First-principles data

| crystal | symmetry | case | functional | remark | result |
|---|---|---|---|---|---|
| WN2 | P-6m2 | +2% uniaxial strain along [1-100] | DFT (PBEsol) | - | E(ε) − E(0) 6.017 meV per atom; uniaxial stress (tension positive) 10.19 GPa |
| orthorhombic CaTiO3 | Pnma | +0.5% uniaxial strain along [001] | WC | - | E(ε) − E(0) 0.211 meV per atom; uniaxial stress (tension positive) 1.219 GPa |
| ordered Hf0.5Zr0.5N | P4/mmm | -2% uniaxial strain parallel to [100] | SevenNet-0 (machine-learned potential) | - | E(ε) − E(0) 3.509 meV per atom; uniaxial stress (tension positive) -4.660 GPa |
| InGaZnO4 | R3m | biaxially strained by +2% in the (0001) plane | PET-OMAD-S (machine-learned potential) | - | E(ε) − E(0) 7.114 meV per atom; half-trace of the in-plane stress tensor (compression negative) 4.741 GPa |
| TiZrGe | Cmcm | biaxially strained by -1.2% in the (001) plane | PET-MAD-S 1.6 (machine-learned potential) | - | E(ε) − E(0) 3.519 meV per atom; half-trace of the in-plane stress tensor (compression negative) -2.628 GPa |
| ordered Ba0.5Ca0.5TiO3 | P4/mmm | biaxially strained by +1.5% in the (001) plane | rigid-ion Morse (force field) | - | E(ε) − E(0) 4.143 meV per atom; half-trace of the in-plane stress tensor (compression negative) 3.579 GPa |
| K3NbO8 | I-42m | biaxially strained by -1% in the (110) plane | DFT (PBEsol) | - | E(ε) − E(0) 0.763 meV per atom; half-trace of the in-plane stress tensor (compression negative) -0.563 GPa |
| HfS3 | - | nanosheet, +1.6% in-plane biaxial strain | DFT (r2SCAN) | - | E(ε) − E(0) 4.688 meV per atom; avg. in-plane σ_2D (tension > 0) 2.084 N/m |
| AlB3N3P | Cm | (001) in-plane biaxial strain of +3%, no out-of-plane cell relaxation | GFN1-xTB (tight binding) | - | E(ε) − E(0) 19.38 meV per atom; half-trace of the in-plane stress tensor (compression negative) 9.390 GPa |
| RuCo2NiSi8 | C2/m | -2% biaxial strain in the (100) plane | PET-OMat-S (machine-learned potential) | - | E(ε) − E(0) 4.307 meV per atom; half-trace of the in-plane stress tensor (compression negative) -2.486 GPa |
| PdPtNi2O4 | C2/m | (100) in-plane biaxial strain of +2.4%, no out-of-plane cell relaxation | DFT (LDA) | doubtful | E(ε) − E(0) 15.40 meV per atom |
| HfZr2N3 | Immm | biaxially strained by +1% in the (100) plane | PET-OMat-S (machine-learned potential) | - | E(ε) − E(0) 3.169 meV per atom; half-trace of the in-plane stress tensor (compression negative) 4.221 GPa |